First-principles data

chalcopyrite InGaP$_{2}$ was studied in DFT-r2SCAN, where its relative change in cell parameter a (%) for a relative volume change of 1% equals 0.33 and its percentage lattice strain Δc/c at 1% volume dilatation equals 0.34. Within DFT-r2SCAN, cotunnite hafnia in #62 is found to have a relative change in cell parameter a (%) for a relative volume change of 1% of 0.22, a percentage b-axis strain at 1% volumetric strain of 0.45 and a percentage lattice strain Δc/c at 1% volume dilatation of 0.33. Within DFT-r2SCAN, Cu$_{2}$Te$_{2}$O$_{5}$Cl$_{2}$ in #81 is found to have a relative change in cell parameter a (%) for a relative volume change of 1% of 0.46 and a percentage lattice strain Δc/c at 1% volume dilatation of 0.08. Within DFT-r2SCAN, D022 vanadium trialuminide in #139 is found to have a relative change in cell parameter a (%) for a relative volume change of 1% of 0.33 and a percentage lattice strain Δc/c at 1% volume dilatation of 0.34. YPd in #63 was studied in DFT-r2SCAN, where its relative change in cell parameter a (%) for a relative volume change of 1% equals 0.51, its percentage b-axis strain at 1% volumetric strain equals 0.29 and its percentage lattice strain Δc/c at 1% volume dilatation equals 0.20. witherite (barium carbonate) was studied in DFT-r2SCAN, where its relative change in cell parameter a (%) for a relative volume change of 1% equals 0.72, its percentage b-axis strain at 1% volumetric strain equals 0.14 and its percentage lattice strain Δc/c at 1% volume dilatation equals 0.14. Within r²SCAN+rVV10, La$_{3}$ZrSb$_{5}$ in #193 is found to have a relative change in cell parameter a (%) for a relative volume change of 1% of 0.32 and a percentage lattice strain Δc/c at 1% volume dilatation of 0.35. wurtzite-derived Mg2SbN3 in Cmc21 was studied in DFT-r2SCAN, where its relative change in cell parameter a (%) for a relative volume change of 1% equals 0.29, its percentage b-axis strain at 1% volumetric strain equals 0.33 and its percentage lattice strain Δc/c at 1% volume dilatation equals 0.39. Within DFT-r2SCAN, Cs$_{2}$KAl$_{3}$F$_{12}$ in #166 is found to have a relative change in cell parameter a (%) for a relative volume change of 1% of 0.21 and a percentage lattice strain Δc/c at 1% volume dilatation of 0.58. HfGa2-type TiAl$_{2}$ was studied in DFT-r2SCAN, where its relative change in cell parameter a (%) for a relative volume change of 1% equals 0.34 and its percentage lattice strain Δc/c at 1% volume dilatation equals 0.32. Ta$_{4}$AlC$_{3}$ MAX phase was studied in DFT-r2SCAN, where its relative change in cell parameter a (%) for a relative volume change of 1% equals 0.30 and its percentage lattice strain Δc/c at 1% volume dilatation equals 0.40. AgSn$_{2}$(PO$_{4}$)$_{3}$ in #167 was studied in DFT-r2SCAN, where its relative change in cell parameter a (%) for a relative volume change of 1% equals 0.28 and its percentage lattice strain Δc/c at 1% volume dilatation equals 0.44. Ba$_{3}$Lu$_{4}$O$_{9}$ in #155 was studied in DFT-r2SCAN, where its relative change in cell parameter a (%) for a relative volume change of 1% equals 0.33 and its percentage lattice strain Δc/c at 1% volume dilatation equals 0.33. LaBN2 in P-1 was studied in DFT-r2SCAN, where its relative change in cell parameter a (%) for a relative volume change of 1% equals 0.34, its percentage b-axis strain at 1% volumetric strain equals 0.59 and its percentage lattice strain Δc/c at 1% volume dilatation equals 0.23. olivine-type Ca$_{2}$GeS$_{4}$ was studied in r²SCAN+rVV10, where its relative change in cell parameter a (%) for a relative volume change of 1% equals 0.52, its percentage b-axis strain at 1% volumetric strain equals 0.28 and its percentage lattice strain Δc/c at 1% volume dilatation equals 0.21. Within DFT-r2SCAN, Sr$_{2}$CoScAsO$_{3}$ in #129 is found to have a relative change in cell parameter a (%) for a relative volume change of 1% of 0.26 and a percentage lattice strain Δc/c at 1% volume dilatation of 0.48. InGeS$_{3}$ in #162 was studied in r²SCAN+rVV10, where its relative change in cell parameter a (%) for a relative volume change of 1% equals 0.12 and its percentage lattice strain Δc/c at 1% volume dilatation equals 0.77. lanthanum fluoride selenide (LaSeF) in #194 was studied in DFT-r2SCAN, where its relative change in cell parameter a (%) for a relative volume change of 1% equals 0.25 and its percentage lattice strain Δc/c at 1% volume dilatation equals 0.50. AlB2-type tantalum diboride in #191 was studied in DFT-r2SCAN, where its relative change in cell parameter a (%) for a relative volume change of 1% equals 0.29 and its percentage lattice strain Δc/c at 1% volume dilatation equals 0.41. Within r²SCAN+rVV10, InGaS3 in Cmc21 is found to have a relative change in cell parameter a (%) for a relative volume change of 1% of 0.11, a percentage b-axis strain at 1% volumetric strain of 0.73 and a percentage lattice strain Δc/c at 1% volume dilatation of 0.16. ScMn$_{6}$Ge$_{6}$ in #191 was studied in DFT-r2SCAN, where its relative change in cell parameter a (%) for a relative volume change of 1% equals 0.35 and its percentage lattice strain Δc/c at 1% volume dilatation equals 0.30. Ta$_{7}$Ir$_{6}$B$_{8}$ in #175 was studied in DFT-r2SCAN, where its relative change in cell parameter a (%) for a relative volume change of 1% equals 0.27 and its percentage lattice strain Δc/c at 1% volume dilatation equals 0.46. strontium hexagallate (SrGa$_{12}$O$_{19}$) in #194 was studied in DFT-r2SCAN, where its relative change in cell parameter a (%) for a relative volume change of 1% equals 0.28 and its percentage lattice strain Δc/c at 1% volume dilatation equals 0.44. Within DFT-r2SCAN, Rh2PrGe2 in I4/mmm is found to have a relative change in cell parameter a (%) for a relative volume change of 1% of 0.28 and a percentage lattice strain Δc/c at 1% volume dilatation of 0.44. Within DFT-r2SCAN, CuZn2AlSe4 in I-42m is found to have a relative change in cell parameter a (%) for a relative volume change of 1% of 0.34 and a percentage lattice strain Δc/c at 1% volume dilatation of 0.31. Within DFT-r2SCAN, ZnSiN2 in I-42d is found to have a relative change in cell parameter a (%) for a relative volume change of 1% of 0.34 and a percentage lattice strain Δc/c at 1% volume dilatation of 0.31. SrPt$_{2}$Ge$_{2}$ in #129 was studied in DFT-r2SCAN, where its relative change in cell parameter a (%) for a relative volume change of 1% equals 0.38 and its percentage lattice strain Δc/c at 1% volume dilatation equals 0.24. Within DFT-r2SCAN, La2SnO2 in I4/mmm is found to have a relative change in cell parameter a (%) for a relative volume change of 1% of 0.29 and a percentage lattice strain Δc/c at 1% volume dilatation of 0.43. α-zirconium monosilicide in #62 was studied in DFT-r2SCAN, where its relative change in cell parameter a (%) for a relative volume change of 1% equals 0.36, its percentage b-axis strain at 1% volumetric strain equals 0.33 and its percentage lattice strain Δc/c at 1% volume dilatation equals 0.31. Co(C10H8N2)(C2O4) in C2 was studied in r²SCAN+rVV10, where its relative change in cell parameter a (%) for a relative volume change of 1% equals 0.37, its percentage b-axis strain at 1% volumetric strain equals 0.22 and its percentage lattice strain Δc/c at 1% volume dilatation equals 0.69. Within DFT-r2SCAN, LaZnSbO in #129 is found to have a relative change in cell parameter a (%) for a relative volume change of 1% of 0.24 and a percentage lattice strain Δc/c at 1% volume dilatation of 0.53. Mg$_{3}$ZnO$_{4}$ in #8 was studied in DFT-r2SCAN, where its relative change in cell parameter a (%) for a relative volume change of 1% equals 0.45, its percentage b-axis strain at 1% volumetric strain equals 0.24 and its percentage lattice strain Δc/c at 1% volume dilatation equals 0.25.